Crystal & Symmetry & System & Functional & Remark & Result \\
\hline
La$_4$GaSb(100) slab & No. 15 & 12.3 Å film & r2SCAN & - & E$_{vac}$ − E$_F$ 2.60 eV \\
Sn$_2$SSe$_3$ & No. 8 & atomically thin sheet, 2 layers & r2SCAN+rVV10 & doubtful & ionisation energy 6.29 eV \\
MgPd$_4$In$_3$ & No. 139 & neutral magnesium vacancy defect (Vac$_{\mathrm{Mg}}$), 32-atom cell & r2SCAN & - & avg. 1NN radial relaxation around the defect (+ outward, − inward) 0.007 Å; largest atomic shift in the host crystal 0.090 Å \\
ScIrAl$_2$(001) slab & No. 63 & 14.0 Å film & TM & doubtful: it includes the strain energy of another functional's geometry & surface energy per unit area 1.96 J/m2 \\
CoPt$_2$Ni$_3$(11-20) slab & No. 156 & 5.3 Å film & r2SCAN & - & surface energy per unit area 2.10 J/m2 \\
Y$_6$Rh$_5$Ga(001) slab & No. 71 & 21.7 Å film & r2SCAN & - & density of states within about 0.2 eV of the Fermi energy 0.581 states/eV per atom \\
Ni$_2$Au$_3$CuSn$_6$ & No. 164 & neutral tin vacancy defect (Vac$_{\mathrm{Sn}}$) (site 1 of 3), 36-atom cell & HSE06 & - & density of states within about 0.4 eV of the Fermi energy 0.330 states/eV per atom \\
Mg$_6$TlIn$_3$Ga$_6$ & No. 5 & - & MACE-MPA-0 (machine-learned potential) & - & formation energy -0.07 eV per atom \\